BaHgBi [P63/mmc]
functional: hybrid DFT (HSE06)
calculated band gap: 0.00 eV

fcc Rn
functional: r2SCAN+D4
calculated band gap: 5.54 eV

BiUTe [P4/nmm], +3% biaxial strain in the (001) plane
functional: rVV10
calculated band gap: 0.00 eV

Rh4AgPt2Ru [R-3m]
functional: GAM
calculated band gap: 0.00 eV

Sn5Fe [I4/mcm]
functional: HSE12
calculated band gap: 0.00 eV

Al3InAs4 [P2/c]
functional: TASK
calculated band gap: 0.00 eV

Rb3K3H4Br2 [C2]
functional: PBEsol+D3(BJ)
calculated band gap: 3.33 eV

Ta4Au3Co [P-3m1]
functional: DFT (r2SCAN)
calculated band gap: 0.00 eV

Pd6Pt2Fe [C2/m], +1.5% shear strain between [001] and [010]
functional: hybrid DFT (HSE06)
calculated band gap: 0.00 eV

Mo2As2P [Cm]
functional: optB88-vdW
calculated band gap: 0.00 eV

CsDySe2 [R-3m], on the lattice of DyTlSe2
functional: HISS
remark: doubtful: the run may have ended in a false, metastable or unconverged electronic or spin state
calculated band gap: 0.00 eV

Ta4Ti5 [I4/mmm]
functional: SG4
calculated band gap: 0.00 eV

rhombohedral arsenic telluride, +0.75% biaxial strain in the (0001) plane
functional: vdW-DF-C09
calculated band gap: 0.00 eV
lab value: unstrained As2Te3 (amorphous): optical gap 0.83 eV (298 K, Tauc gap)

Sn3NiRu2 [Cmmm]
functional: hybrid DFT (HSE06)
calculated band gap: 0.00 eV

ScB6As7 [R3], on the lattice of AlB6As7
functional: GFN1-xTB (tight binding)
calculated band gap: 0.84 eV

Ga4InAlAg2La2 [Pmm2]
functional: HISS+SOC
calculated band gap: 0.00 eV

In3NiMn2 [P4/mmm], +3% biaxial strain in the (110) plane, other dimensions held
functional: DFT (PBEsol)
calculated band gap: 0.00 eV

In3Sc4N7 [I4mm]
functional: hybrid DFT (HSE06)
calculated band gap: 1.29 eV

NbScF8 [Amm2]
functional: N12
calculated band gap: 4.05 eV

Ge2BiSbSe6 [Cm], on the lattice of Ge2BiSbTe6
functional: DFT (PBEsol)
calculated band gap: 0.88 eV

Nb3ScC2P2 [P3m1]
functional: HSE12s+SOC
calculated band gap: 0.00 eV

Fe4YBaP4 [P4/mmm], at 3 GPa
functional: PBEsol+SOC
calculated band gap: 0.00 eV

As2SO2 [C2], +4.5% biaxial strain in the (001) plane
functional: HSE06+D3
calculated band gap: 3.56 eV

Lu5SbBi4 [I4/m], on the lattice of Y5SbBi4
functional: DFT (PBEsol)
calculated band gap: 0.00 eV